detailed balance with unit sticking on optB88-vdW//rev-vdW-DF2 run on PH3 adsorbed on Si-terminated PtSi(011) (axes b < a < c) (remark: the same calculation in rev-vdW-DF2 missed its lab check on binding energies) finished: log10 of the thermal desorption rate constant k_des in s⁻¹ at 200 °C = 8.5, log10 of the thermal desorption rate constant k_des in s⁻¹ at 300 °C = 9.7, log10 of the thermal desorption rate constant k_des in s⁻¹ at 400 °C = 10.4
r2SCAN+rVV10 run on fluorosilicate glass (SiOF) with 7% F (modelled as Si36F8O68), one H2O molecule, at one cell's lowest site, centred 2.85 Å from the nearest atom of the undisturbed glass, closest contact H to F 1.93 Å (remark: not checked against measurements; the glass is a bond-switching model) finished: solution energy (relative to the free gas, negative if bound) = -0.51 eV, ZPE correction to the solution energy = 0.08 eV
r2SCAN-D4//ωB97X-D3(BJ) run on the gas-phase dissociative ionization e⁻ + Mo(NtBu)F2 → MoF2⁺ + NtBu + 2 e⁻ (remark: not checked against measurements) finished: thermochemical threshold Eth(0 K) = 13.73 eV
r2SCAN+rVV10 run on lanthanum-doped Hf₀.₅Zr₀.₅O₂ in the polar Pca2_1 phase, La on 6.25% of cation sites with compensating V_O on 1.56% of O sites, unstressed, a single quasi-random Hf₁₅Zr₁₅La₂O₆₃ supercell, uniform P reversal in which polar and spacer layers trade places (remark: not checked against measurements) finished: polarization reversal barrier = 53.3 meV per formula unit, energy difference between the reversed and initial states at fixed dopant positions = 29.6 meV per formula unit, spontaneous polarisation along c, taken as half the switched charge = 46.2 μC/cm²
r2SCAN ΔSCF on r2SCAN+rVV10 geometries run on Ru(0001) (clean surface), Cl atom (bonded to Si) of intact adsorbed Si(nPr)Cl3, adsorption density 0.99 nm⁻² (remark: its lab check passed, but had no case like this; at best metastable, as a reacted form is lower; the hole is probably overscreened in this small cell; a charge-transfer final state, so the main line may lie higher) finished: Cl 2p3/2 BE (vs. EF, one-point calibration to experiment) = 200.68 eV
r2SCAN-D4//ωB97X-D3(BJ) run on the gas-phase dissociative electron attachment e⁻ + CuCp(SMe2) → CuCp⁻ + Me2S (remark: not checked against measurements; a structure keeps a stray imaginary mode) finished: thermochemical threshold Eth(0 K) = 0.91 eV
r2SCAN+rVV10 run on bare CoSi2(111), ending in a Si-Co-Si trilayer, O atom (bonded to 2 Si of the surface) of adsorbed atomic O, coverage 0.91 per nm² (remark: a bond of the surface opens) finished: shortest O–Si bond length to the surface = 1.71 Å, maximum bond length r_max(O–Si_surf) = 1.75 Å, height above the topmost non-hydrogen atom of the adsorbate-free surface = -0.4 Å
ωB97M-V//ωB97X-D3(BJ) run on the gas-phase dissociation AsO2I⁺ → AsO2 + I⁺ (remark: not checked against measurements) finished: reaction energy for dissociation at 0 K = 0.90 eV
LAK on r2SCAN geometries run on a-In-Ga-O (cation ratio In:Ga = 2:1), In atom (bonded to 5 O at 2.11 to 2.24 Å), quenched, defect-free, sample ID 2 (remark: such values missed their lab check, which had only other elements; a learned potential made the glass; the sign means little, as η is near 1) finished: ¹¹⁵In quadrupole coupling C_Q (eQV_zz/h) = -184 MHz
r2SCAN+rVV10 run on wurtzite AlN alloyed with Be and Si at 16.7% and 16.7% of the cation sites, respectively, fully relaxed, single Al₃₂Be₈Si₈N₄₈ SQS finished: mean basal-plane Born effective charge of N (⊥ c) = -2.52 e, mean BEC of N along c = -2.66 e
RPBE-D3//r2SCAN+rVV10 run on Ti(NMe2)4 adsorbed on a free monolayer of WSe2, 0.66 intact molecules per nm² (remark: not checked against measurements) finished: E_ads (negative for stable adsorption) = -0.82 eV
DD-r2SCAN run on beta-gallium sesquioxide in C2/m, No. 12, manganese incorporated on the gallium sublattice, lowest formation energy configuration for each q (remark: the supercell may bias an open shell's anisotropy; not checked against measurements) finished: slope of the defect formation energy versus biaxial strain in the (001) plane (tensile positive) for charge state 0 = -24 meV/%, strain derivative of the defect formation energy under uniaxial tension along [100], charge state 0 = 20 meV/%
DD-PBE0 on HSE06 geometries run on ordered Hf₀.₅Zr₀.₅O₂ in Pc, No. 7, iron incorporated on the hafnium sublattice, polar orthorhombic phase, Hf and Zr in alternate (001) planes, charge 0, spin 3, about C1 symmetry, nucleus: Zr with 7 O at 2.02 to 2.29 Å, 3.69 Å from the atom with the most spin (remark: not checked against measurements; a lower, rearranged state exists) finished: ⁹¹Zr quadrupole coupling constant CQ = 21.8 MHz
DD-PBE0 run on F on O's site in amorphous In-Ga oxide (In:Ga = 3:1), at an O site originally bonded to Ga at 2.01 Å, In at 2.07 Å, In at 2.08 Å, In at 2.28 Å (remark: a learned potential made the glass; not checked against measurements; one site in one model) finished: O vacancy filling energy relative to ½F₂ (q = 0 empty, q = +1 filled, EF at the CBM, negative if exothermic) = -3.70 eV, O vacancy filling energy relative to ½F₂ (q = +2 empty, q = +1 filled, EF at the CBM, negative if exothermic) = -3.72 eV
r2SCAN + transition-state theory run on missing oxygen atom in amorphous In-Zn oxide with an In-to-Zn atomic ratio of 1:1, N = 162 atoms, sample 6 (remark: a learned potential made the glass; not checked against measurements) finished: log10 of the defect diffusivity in cm²/s, charge +2, 100 °C = -18.8, log10 of the defect diffusivity in cm²/s, charge +2, 200 °C = -15.4, log10 of the defect diffusivity in cm²/s, charge +2, 300 °C = -13.2, log10 of the defect diffusivity in cm²/s, charge +2, 400 °C = -11.6
r2SCAN+rVV10//rev-vdW-DF2 run on surface reaction NH* + O* → OH* + N* on the Al-terminated Al₃Ti(110) surface (remark: not checked against measurements) finished: reaction energy with each species adsorbed separately = 1.20 eV
HSE06 (partly with r2SCAN force constants) + T-matrix and Boltzmann transport run on 3C-SiC in F-43m, Fe on Si's site, charge +1, 1 unpaired electron, no free-carrier scattering, 1e20 defects/cm³ (remark: the same calculation in r2SCAN missed its lab check on dopants that give free carriers; the defect's scattering is probably a little low; leaves out scattering by the defect's spin or reorientation; from a small supercell, whose images affect the defect strongly) finished: average defect scattering rate of 2 THz phonons from the force-constant difference alone = 0.090 ns⁻¹, average defect scattering rate of 3 THz phonons from the force-constant difference alone = 0.48 ns⁻¹, average defect scattering rate of 4 THz phonons from the force-constant difference alone = 1.6 ns⁻¹, average defect scattering rate of 6 THz phonons from the force-constant difference alone = 8.7 ns⁻¹, average defect scattering rate of 8 THz phonons from the force-constant difference alone = 70 ns⁻¹, average defect scattering rate of 12 THz phonons from the force-constant difference alone = 57 ns⁻¹
RPBE//rev-vdW-DF2 run on SiClN(CH₃)₂* → SiN(CH₃)₂* + Cl* on the Si-terminated Mo₃Si(110) surface finished: energy barrier for the surface reaction from the adsorbed initial state = 0.38 eV
r2SCAN+rVV10 run on clean (001) surface of silicon with 2×1 periodicity, reaction H2O(g) → OH* + H* (dissociative adsorption) at the two atoms of one dimer (bare Ge and bare Ge), lateral cell area of 2.36 nm² finished: transition-state interatomic distance of the O–Ge bond made in the reaction = 1.94 Å, transition-state interatomic distance of the H–Ge bond made in the reaction = 1.76 Å, TS bond length of the O–H bond that is cleaved = 1.40 Å, lower bound on the imaginary frequency of the transition state = 1235 cm⁻¹
detailed balance with unit sticking on optB88-vdW//rev-vdW-DF2 run on Al(Me-amd)(CH₃)₂/NiAl(110) (Al/Ni termination), Me-amd: N,N'-dimethylacetamidinate (remark: the same calculation in rev-vdW-DF2 missed its lab check on binding energies) finished: log10 of the thermal desorption rate constant k_des in s⁻¹ at 200 °C = 6.2, log10 of the thermal desorption rate constant k_des in s⁻¹ at 300 °C = 8.8, log10 of the thermal desorption rate constant k_des in s⁻¹ at 400 °C = 10.6
ωB97M-V//ωB97X-D3(BJ) run on gaseous PdCp(OH), name: (cyclopentadienyl)(hydroxo)palladium (remark: not checked against measurements; a ground state's spin is unsure) finished: vertical ionisation energy (VIE) = 7.78 eV, first adiabatic ionization energy = 7.45 eV, vertical electron affinity (VEA) = 1.38 eV, adiabatic electron affinity (AEA) = 1.90 eV
r2SCAN-D4//ωB97X-D3(BJ) run on the product complex of the gas-phase ligand exchange RuCl2(CO)3 + AlH3 → RuHCl(CO)3 + AlH2Cl, singlet (remark: not checked against measurements) finished: relative enthalpy at 298 K (vs. separated reactants) = -350.4 kJ/mol
transition-state theory on r2SCAN-D4//PBE0-D3(BJ) run on gas-phase reaction In(OEt)3 + NH3 → In(NH2)(OEt)2 + EtOH (remark: not checked against measurements; the saddle lies below the separated products; the reactants first form a complex; the barrier from the reactants' complex may be much higher) finished: log10 of the reaction frequency per molecule (s⁻¹) in 100 Pa of co-reactant at 200 °C = 5.8, log10 of the reaction frequency per molecule (s⁻¹) in 100 Pa of co-reactant at 300 °C = 5.9, log10 of the reaction frequency per molecule (s⁻¹) in 100 Pa of co-reactant at 400 °C = 5.4
r2SCAN+rVV10 run on GaN(10-10) slab with 3.0 HCl per nm² adsorbed on its originally bare surface, A = 0.99 nm² per surface cell (remark: from a provisional projection) finished: H-N ICOHP (avg.), added H attached to 1 N = -8.64 eV, avg. H-N bond order from ICOBI, added H on 1 N = 0.84